alpha-quartz silicon dioxide (P3_221), complex of phosphorus replacing silicon and sulfur replacing oxygen, charge 0, spin 1/2, about C1 symmetry, nucleus: S with 1 Si at 2.06 Å and 1 P at 2.23 Å, part of the defect, 2.23 Å from the atom with the most spin by DD-PBE0 on HSE06 geometries (remark: this charge is never the stable one; the isotropic part lacks core polarization) => ³³S hfcc a_iso 39.0 MHz, ³³S anisotropic hf interaction constant b (A_parallel = a_iso + 2b) 40.2 MHz
beta-Ga2O3 (C2/m), In on Ga's site next to S on O's site, charge +1, spin 1/2, on the O site with 3 Ga at a mean 1.91 Å and the Ga site with 6 O at a mean 2.00 Å, about C1 symmetry, nucleus: S with 2 Ga at 2.23 to 2.34 Å, 1 O at 2.39 Å and 1 In at 2.53 Å, part of the defect and with the most spin by PBEsol on HSE06 geometries (remark: this charge is never the stable one; the isotropic part lacks core polarization) => ³³S hfcc a_iso 90.9 MHz, ³³S anisotropic hf interaction constant b (A_parallel = a_iso + 2b) 42.9 MHz